Compound; Symmetry; Case; Theory; Result; lab value
H₂O (dihydrogen monoxide); P4₂nm; +1.2% uniaxial strain along [001]; GW (G₀W₀@PBE); theoretical minimum direct energy gap 9.045 eV; unstrained H2O (ice, P63/mmc): optical gap 7.4 eV (ultraviolet absorption edge)
La3Pb; Pm-3m; -; MACE-MPA-0 (machine-learned potential); "polycrystalline longitudinal sound velocity 2.881 km/s; polycrystalline shear wave velocity 1.630 km/s; Debye temperature (elastic) 168.8 K"; -
GeGaInTe₄; I4̄m2; -; LDA; average DOS within approximately ±0.2 eV of the Fermi level 0.533 states/eV per atom; -
InAl₂AsBi₂; Cm; -; r2SCAN; cell volume per atom 30.6 Å³/atom; -
CoCuSnBi; P3m1; -; PBE; heat of formation 0.08 eV/atom; -
AuCu3-type YIn3; Pm-3m; -; r2SCAN; average DOS within approximately ±0.2 eV of the Fermi level 0.454 states/eV per atom; -
MgHfHg₆; P6̄m2; -0.75% uniaxial strain along [0001]; PET-MAD-S 1.6 (machine-learned potential); cell volume per atom 21.6 Å³/atom; -
Mn₃NiAs₈; P2/m; -; PBE; magnetic moment per atom 0.17 μB per atom; -